Simulation summary

At the r²SCAN level, monoclinic Ba₄Pd₁₁Cd₂ (space group C2/m) shows an enthalpy of formation of -0.48 eV atom⁻¹.
At the PBE level, tetragonal BaLaY₂In₄ (space group P4/mmm) shows an enthalpy of formation of -0.49 eV atom⁻¹.
According to HSE06+D3, MoSeBr (space group F-43m) has an enthalpy of formation of -0.70 eV atom⁻¹.
At the r²SCAN level, monoclinic Na₄Zn₃Sb₂O₁₀ (space group Cm) shows an enthalpy of formation of -1.71 eV atom⁻¹.
At the r²SCAN level, Ba3Pt2 (space group R-3) shows an enthalpy of formation of -0.77 eV atom⁻¹.
According to r2SCAN+rVV10, trigonal KLaBe₃O₅ (space group P321) has an enthalpy of formation of -2.77 eV atom⁻¹.
According to r2SCAN+rVV10, hexagonal Ta₂Se₃ (space group P6̄m2) (spin-paired calculation) has an enthalpy of formation of -0.87 eV atom⁻¹.
According to r²SCAN, half-Heusler LuPdSb (space group F-43m) has an enthalpy of formation of -1.17 eV atom⁻¹.